PBEsol ΔSCF on r2SCAN+rVV10 geometries predicts that a C atom (in C5H13O2Si; bonded to 3 H and O; one of 2 alike) of the adsorbed product of the step O-H* + Si(nPr)(OMe)3 → O-Si(nPr)(OMe)2* + MeOH on monoclinic HfO$_{2}$($\bar{1}$11) hydroxylated to 2.3 bridged and 2.3 terminal OH groups/nm² (coverage 0.76 × 10¹⁴ cm⁻²) (remark: its lab check passed, but had no case like this; the product may have lower forms) has a binding energy E$_{b}$ of the carbon 1s level with respect to the vacuum level of the surface without adsorbates (calibrated to one measured line) of 291.19 eV.
r2SCAN+rVV10 gives the reaction O-H* + RuCpEt(CO)2 → O-RuEt(CO)2* + CpH (RuCpEt(CO)2 = dicarbonyl(cyclopentadienyl)(ethyl)ruthenium) on a-SiO$_{2}$ (4.1 OH/nm²) (1.45 nm² of surface per supercell) (remark: not checked against measurements; one patch of a glass that a learned potential made; the reference surface relaxed to a lower form; the slab has a lower form) an E(adsorbed products) − E(separated reactants) of 0.21 eV, a ΔE$_{rxn}$ (separated reactants → separated products) of 1.08 eV, a ΔE, separated reactants → separated products, annealed surface of 0.85 eV and a by-product desorption energy of 0.87 eV.
r2SCAN+rVV10 gives single Ag atom on free-standing graphene with a six-atom vacancy (one ring removed) whose 6 edge atoms are substituted by O (remark: this method missed its lab check) a binding energy at the global-minimum site with respect to the free atom, positive if bound of 0.34 eV, an E$_{TS}$ − E$_{free}$ atom for penetration through the sheet of -0.24 eV, an E$_{f}$ at the lowest-energy site (μ_Ag = bulk Ag) of 2.82 eV, a transition-state energy of through-layer migration, bulk silver as reference of 2.93 eV, an energy at the global minimum site vs. adatom on the pristine sheet of -0.07 eV and a saddle-point energy for permeation through the sheet, relative to an adatom on the pristine sheet of 0.04 eV.
rev-vdW-DF2 gives Ni_2 on H-terminated Si(100)-(2×1), one H per dimer atom (most stable structure found, including reactions with the surface) (remark: the same calculation in r2SCAN+rVV10 missed its lab check; an atom lies within the surface; it reacts with the surface, and a lower structure may well be missing; the program warned about an electronic state) a per-atom atomisation energy of the adsorbed cluster into gas-phase atoms, leaving the clean slab of 4.23 eV.
DD-PBE0 on r2SCAN+rVV10 geometries predicts that perovskite SrHfO3 with 2 interstitial H and 1 Sr vacancy in 8 formula units (lowest arrangement found, stress-free, space group Pm) (remark: not checked against measurements) has a calculated band gap E$_{g}$ of 6.15 eV.
r2SCAN+rVV10 gives the reaction [C6H12BO2]* + MoCl5 → Cl* + [C6H12BO2]MoCl4* at a full inhibitor layer of pinacolborane (bound by HBpin → BC6H12O2* + ½ H2; 2.6 per nm²) on Mo (110), bare (1.54 nm² of surface per supercell) (remark: not checked against measurements; from a constrained structure, not a true saddle) a transition-state energy relative to the separated reactants of 1.32 eV.
PBE0-D3(BJ)//ωB97X-D3(BJ) predicts that the gas-phase dissociative ionization e⁻ + Al(vinyl)Cl2 → Al(vinyl)Cl⁺ + Cl + 2 e⁻ (remark: not checked against measurements) has a thermochemical threshold at 0 K of 12.04 eV.
r2SCAN+rVV10 gives the reaction O-H* + Zr(NEtMe)4 → O-Zr(NEtMe)3* + HNEtMe (first ligand exchange) on hydroxylated α-Al2O3(0001), with 15.3 bridging OH per nm² (1.37 nm² cell) (remark: not checked against measurements; includes a rearrangement after desorption; other bonds change too) a product desorption energy of -0.87 eV.
r²SCAN predicts that a Cl substitutional on C (Cl$_{\mathrm{C}}$) in 4H-SiC (space group P6$_{3}$mc) (4H polytype, charge +3, on the C site with 4 Si at 1.89 Å, atom: Si with 3 C at 1.82 Å and 1 Cl at 2.38 Å, 2.4 Å from the defect) has a net Bader charge on Si in the ground state of 2.71 e and a Si Bader charge variation ΔQ with respect to the perfect lattice of -0.03 e.
ωB97M-V without VV10//ωB97X-D3(BJ) predicts that gaseous MoH2 (name: molybdenum dihydride) (remark: not checked against measurements) has an isotropic static electronic polarizability of 8.40 Å^3.
r²SCAN gives an ordered alloy with Sn substituting for 1 of 8 Al atoms in AlN (space group P6$_{3}$mc) (wurtzite-type, uncharged Al$_{7}$SnN$_{8}$ cell in space group P3m1, under pure shear stress along [$\bar{1}$2$\bar{1}$0] on (10$\bar{1}$0), remaining stresses relaxed) (remark: run without spin, though a magnetic state lies lower at the highest stress) an E$_{strain}$ at shear strain γ = 17.5% of 96.3 meV atom⁻¹, an E$_{strain}$ at shear strain γ = 21% of 136.1 meV atom⁻¹, an E$_{strain}$ at shear strain γ = 24.5% of 179.0 meV atom⁻¹, an E$_{strain}$ at shear strain γ = 26.2% of 200.7 meV atom⁻¹ and an E$_{strain}$ at shear strain γ = 28% of 222.1 meV atom⁻¹.
LAK on r2SCAN geometries predicts that an O atom (bonded to 1 In, 1 Ga and 1 Zn; 3.20 Å from the defect) at an O vacancy holding one H (charge +1; as H on metal; the missing O was bonded to 1 Ga and 3 Zn; nearest metals Ga at 1.7 Å, Zn at 2.0 Å, Zn at 2.3 Å, Zn at 2.6 Å and Ga at 3.8 Å) in a-InGaZnO$_{4}$ at a low density of 4.75 g/cm³ (remark: such values missed their lab check; a learned potential made the glass) has a nuclear quadrupole coupling constant C_Q of ¹⁷O of 4.00 MHz.
r²SCAN predicts that the Be–H complex (Be$_{\mathrm{Ga}}$–H$_{\mathrm{i}}$) in GaN (charge 0, C3v symmetry, local vibrational mode: the 3rd highest of 5, in a phonon gap) has a normalized kinetic energy distribution (KED) weight in the mode for a neighboring N atom 1.01 Å away from the defect's H of 0.41, a fraction of the mode's kinetic energy localized on the defect's Be atom of 0.26, a fractional contribution to the mode's kinetic energy from the larger contributor of 2 nitrogen atoms 1.70 Å from the defect's beryllium of 0.03, a normalized kinetic energy distribution (KED) weight in the mode for a neighboring N atom 1.71 Å away from the defect's Be of 0.03, a proportion of the vibrational mode's kinetic energy carried by an N neighbour 1.70 Å away from the Be of the defect (lesser share of 2 such neighbours) of 0.03 and a fraction of the mode's kinetic energy localized on the defect's H atom of 0.02.
rev-vdW-DF2 gives the reaction Cu(hfac)2* → Cu(hfac)* + hfac* on Cu(111) (hfac: hexafluoroacetylacetonate) (remark: this method puts whole depositions too far uphill) an energy of reaction with all species adsorbed separately of 0.04 eV.
harmonic transition-state theory on r2SCAN+rVV10//rev-vdW-DF2 gives the reaction SiHCH3* → CH3* + SiH* on Si-terminated tetragonal MoSi2(112) (remark: the same calculation in rev-vdW-DF2 missed its lab check on barriers) a decadic logarithm of the forward rate coefficient in s⁻¹ at 200 °C of 1.6, a decadic logarithm of the forward rate coefficient in s⁻¹ at 300 °C of 3.5 and a decadic logarithm of the forward rate coefficient in s⁻¹ at 400 °C of 4.9.
ωB97M-V//ωB97X-D3(BJ) predicts that the gas-phase dissociation IrCp(CO)(NCMe)⁻ (in loosely held pieces) → Ir(CO)(NCMe)⁻ + Cp (NCMe: acetonitrile) (remark: not checked against measurements; far from the other functionals; a ground state's spin is unsure) has an energy of dissociation at 0 K of 3.44 eV.